Hf2Pd3Au (P4mm), no spin; DFT-r2SCAN; crystal density: 14.07 g/cc; atomisation energy per atom: 5.57 eV/atom; DOS at E$_{F}$: 0.287 per eV per atom
Mg$_{6}$TiO$_{8}$ (Fm$\bar{3}$m); DFT-r2SCAN; crystal density: 3.57 g/cc; ΔE vs. competing phases: 32 meV/atom; atomisation energy per atom: 5.54 eV/atom
Ta6O (C2/m); DFT-r2SCAN; crystal density: 16.09 g/cc; ΔE vs. competing phases: 10 meV/atom; atomisation energy per atom: 7.79 eV/atom; DOS at E$_{F}$: 0.52 per eV per atom
ScTe$_{2}$ (Pnma); r2SCAN+U+rVV10; crystal density: 5.33 g/cc; ΔE vs. competing phases: 104 meV/atom
LaCoSiN (P4/nmm); DFT-r2SCAN; crystal density: 6.62 g/cc; ΔE vs. competing phases: -75 meV/atom; atomisation energy per atom: 5.65 eV/atom; DOS at E$_{F}$: 0.36 per eV per atom
Ca$_{2}$(O$_{2}$)F$_{2}$ (C2/m); DFT-r2SCAN; crystal density: 3.18 g/cc; ΔE vs. competing phases: 5 meV/atom; atomisation energy per atom: 5.13 eV/atom
BaRhCd (C2/m); DFT-r2SCAN; crystal density: 6.92 g/cc; ΔE vs. competing phases: -3 meV/atom; atomisation energy per atom: 3.17 eV/atom; DOS at E$_{F}$: 0.41 per eV per atom
HgMoN2 (P63mc); r2SCANh; crystal density: 11.01 g/cc; ΔE vs. competing phases: 406 meV/atom